r²SCAN predicts that an In atom (bonded to 5 O; 2.69 Å from the defect) at interstitial H (charge -1; as a hydroxyl; nearest metals Zn at 2.6 Å, In at 2.7 Å, In at 3.0 Å, In at 3.1 Å and In at 3.1 Å) in amorphous indium gallium zinc oxide with an atomic ratio of In:Ga:Zn = 2:1:1 (remark: such values missed their lab check, which had only other elements; a learned potential made the glass; metals trap two of the electrons, and in HSE06 such forms are almost never as stable as charge +1; includes a lasting rearrangement of the glass; the sign means little, as η is near 1) has a C_Q (e²qQ/h) of ¹¹⁵In of -206 MHz and a quadrupole asymmetry parameter η of 0.91.

HSE06 on r2SCAN geometries predicts that an In atom (bonded to 6 O at 2.09 to 2.32 Å) in amorphous In-Ga oxide (In:Ga = 2:1) (defect-free, quenched sample 5) (remark: such values missed their lab check, which had only other elements; a learned potential made the glass; the sign means little, as η is near 1) has a C_Q (e²qQ/h) of ¹¹⁵In of -207 MHz.

HSE06 on r2SCAN geometries gives an In atom (bonded to 6 O; 3.94 Å from the defect) at interstitial H (charge -1; as a hydroxyl; nearest metals In at 2.5 Å, In at 2.6 Å, In at 2.7 Å, In at 2.9 Å and In at 3.0 Å) in amorphous In2O3 (remark: such values missed their lab check, which had only other elements; a learned potential made the glass; it may ionize in a larger cell; metals trap two of the electrons, and in HSE06 such forms are almost never as stable as charge +1; the sign means little, as η is near 1) a C_Q (e²qQ/h) of ¹¹⁵In of -150 MHz.

LAK on r2SCAN geometries predicts that an In atom (bonded to 6 O; 3.71 Å from the defect) at interstitial H (charge -1; as H on metal; nearest metals Ga at 1.6 Å, Ga at 2.9 Å, In at 3.0 Å, Zn at 3.5 Å and Ga at 3.5 Å) in amorphous indium gallium zinc oxide with an atomic ratio of In:Ga:Zn = 3:2:1 (remark: such values missed their lab check, which had only other elements; a learned potential made the glass; usually not the lowest form at this charge) has a C_Q (e²qQ/h) of ¹¹⁵In of 188 MHz.

HSE06 on r2SCAN geometries predicts that an In atom (bonded to 6 O at 2.08 to 2.35 Å) in amorphous InZnO_x (In/Zn = 2/1) (quenched sample no. 8, free of defects) (remark: such values missed their lab check, which had only other elements; a learned potential made the glass) has a C_Q (e²qQ/h) of ¹¹⁵In of -91 MHz.

r²SCAN predicts that an In atom (bonded to 5 O at 2.00 to 2.24 Å) in amorphous indium gallium zinc oxide with an atomic ratio of In:Ga:Zn = 1:4:1 (quenched sample no. 7, free of defects) (remark: such values missed their lab check, which had only other elements; a learned potential made the glass) has a C_Q (e²qQ/h) of ¹¹⁵In of 138 MHz and a quadrupole asymmetry parameter η of 0.72.

r²SCAN predicts that an In atom (bonded to 6 O; 3.97 Å from the defect) at an O vacancy holding two H (charge +2; as one H on metal and a hydroxyl; the missing O was bonded to 2 In and 2 Zn; nearest metals In at 1.9 Å, Zn at 2.1 Å, Zn at 2.2 Å, In at 2.6 Å and Zn at 3.7 Å) in amorphous In-Ga-Zn oxide (In:Ga:Zn = 5:1:3) (remark: such values missed their lab check, which had only other elements; a learned potential made the glass) has a C_Q (e²qQ/h) of ¹¹⁵In of 178 MHz and a quadrupole asymmetry parameter η of 0.41.

HSE06 on r2SCAN geometries predicts that an In atom (bonded to 5 O; 3.97 Å from the defect) at interstitial H (charge -1; as a hydroxyl; nearest metals Zn at 2.4 Å, Zn at 2.4 Å, In at 2.6 Å, In at 2.7 Å and Ga at 3.1 Å) in amorphous indium gallium zinc oxide with an atomic ratio of In:Ga:Zn = 5:1:6 (remark: such values missed their lab check, which had only other elements; a learned potential made the glass; it may ionize in a larger cell; metals trap two of the electrons, and in HSE06 such forms are almost never as stable as charge +1) has a C_Q (e²qQ/h) of ¹¹⁵In of 284 MHz.